Calculated properties

Compound & Space group & Method & net magnetic moment μ [μ_B/atom] \\
\hline
CuNiCe & Pnma & r2SCAN & 0.19 \\
Ca3N26 & P-1 & r2SCAN & 0.00 \\